crystal, symmetry, functional, theoretical band gap [eV]
tetragonal AgAl3La, I-4m2, r²SCAN, 0.0
Na2CeMnSe4, P2/m, HSE, 1.2
C13H14BrN3O2, P-1, HSE, 4.3
rhombohedral Li3Mg5PbSb3, R3m, HSE, 0.7
Ga2GeTe4, I-42m, HSE, 0.2
monoclinic Ag5F6Li, C2/m, HSE, 1.7
rhombohedral B2CaO6Y, R-3, r²SCAN, 0.0
monoclinic CaFeO5Si, C2/c, HSE, 1.0
CuNi2(PO4)2, P21/c, HSE, 3.9
C8H10CdCl2N4, Pc, HSE, 4.9
triclinic Br6InTiTl2, P-1, HSE, 2.3
KWSbO6, Ima2, HSE, 4.5
La12ZnAl3, P4/mmm, r²SCAN, 0.0
tetragonal H2Mg3O10S2, P43212, r²SCAN, 6.6
tetragonal Li2NbOs2Si2Ta, P-4m2, HSE, 0.8
SrSn2, R-3m, r²SCAN, 0.0
rhombohedral AsP2Sb, R3m, HSE, 0.0
triclinic BiO7Y3, P-1, GW (G₀W₀@r2SCAN), 3.6
orthorhombic HfSc3Y, Pmma, r²SCAN, 0.0
orthorhombic As2SeZn4, Cmcm, HSE, 1.1
triclinic F12Na6P, P-1, HSE, 2.2
tetragonal Ag2F6In, P42/mnm, HSE, 0.0
Ra2EuMoO6, Fm-3m, r²SCAN, 0.0
orthorhombic K2N2O5S, Pnma, HSE, 4.6